DFT results

Formula, Symmetry, Functional, Result, lab value
rhombohedral discandium carbide, "R-3m, #166", DFT (r2SCAN), density ρ 3.18 g/cm^3; atomisation energy per atom 5.80 eV/atom; DOS at the Fermi level 0.544 per eV per atom, -
tetragonal intermetallic Li2Ba3Pb5, "P4/mbm, #127", DFT (r2SCAN), density ρ 7.49 g/cm^3; energy relative to competing phases 21 meV atom⁻¹; atomisation energy per atom 2.94 eV/atom; DOS at the Fermi level 0.46 per eV per atom, -
monoclinic yttrium rhodium silicide Y3RhSi3, "C2/m, #12", DFT (r2SCAN), density ρ 5.32 g/cm^3; energy relative to competing phases -5 meV atom⁻¹; atomisation energy per atom 5.54 eV/atom; DOS at the Fermi level 0.52 per eV per atom, -
Ti3Ag, P4/nmm, DFT (r2SCAN), density ρ 6.06 g/cm^3; energy relative to competing phases 59 meV atom⁻¹; atomisation energy per atom 4.20 eV/atom; DOS at the Fermi level 1.04 per eV per atom, -
orthorhombic nickel palladium telluride NiPd2Te2, "Ibam, #72", DFT (PBEsol), density ρ 9.74 g/cm^3; energy relative to competing phases -13 meV atom⁻¹; DOS at the Fermi level 0.52 per eV per atom, -
triclinic Cu1 Ge4 O12 Y2, "P-1, #2", r2SCAN+U, density ρ 4.78 g/cm^3; energy relative to competing phases 19 meV atom⁻¹, -
Ag2TcCl6, R-3, r2SCAN+rVV10, density ρ 4.33 g/cm^3; energy relative to competing phases -30 meV atom⁻¹; atomisation energy per atom 3.20 eV/atom, -
CrB-type vanadium monoboride, "Cmcm, #63", DFT (PBEsol), density ρ 5.79 g/cm^3; energy relative to competing phases -54 meV atom⁻¹; DOS at the Fermi level 0.30 per eV per atom, "density = 5.44 g/cm³ (CrB type, pycnometry)"
orthorhombic copper zinc silicon sulfide, "Pmn21, #31", r2SCAN+rVV10, density ρ 4.09 g/cm^3; energy relative to competing phases -16 meV atom⁻¹; atomisation energy per atom 4.06 eV/atom, "density = 3.94 g/cm³ (orthorhombic wurtz-stannite, observed)"
orthorhombic intermetallic Sc2Rh3Au3, "Pmmm, #47", DFT (r2SCAN), density ρ 12.76 g/cm^3; energy relative to competing phases -1 meV atom⁻¹; atomisation energy per atom 5.04 eV/atom; DOS at the Fermi level 0.84 per eV per atom, -
ν-dysprosium borate, -, DFT (r2SCAN), density ρ 6.67 g/cm^3; energy relative to competing phases 23 meV atom⁻¹, "density = 7.113 g/cm³ (χ-DyBO3 (triclinic), polymorph made under high pressure)"
rhombohedral As1 Hf2 Te2, "R-3m, #166", r2SCAN+rVV10, density ρ 8.85 g/cm^3; energy relative to competing phases -7 meV atom⁻¹; atomisation energy per atom 5.35 eV/atom; DOS at the Fermi level 0.29 per eV per atom, -